First-principles data

We ran r2SCAN+rVV10 on SnSiO4 (P2221) and found that its effective mass of electrons is 0.61 m_0.
When SrRhO6I (P312) is calculated with BLYP, the effective mass of electrons is 1.63 m_0.